Calculated properties

* Ba5 Ga4 S7 Te4 (space group Imm2): r2SCAN+rVV10 modulus of rigidity 18.5 GPa, Young's modulus E 48.0 GPa, Poisson's coefficient ν 0.30, volumetric mass density 4.79 g/cm³, K 38.7 GPa, elastic anisotropy (universal index) 1.0
* Ba6Pd2Zn (space group P-31m): r2SCAN modulus of rigidity 7.8 GPa, Young's modulus E 20.1 GPa, Poisson's coefficient ν 0.29, volumetric mass density 4.27 g/cm³, K 16.2 GPa, elastic anisotropy (universal index) 0.10